With r²SCAN+SOC, we obtain for MgVPt6 (P4/mmm) a MAE/V of 1.97 MJ/m³ and a magnetocrystalline energy of 1.5 meV per magnetic atom. With r²SCAN+rVV10, we obtain for Br₈CsPuSn₂ (P1̄) a m(Pu) of 4.80 μ_B.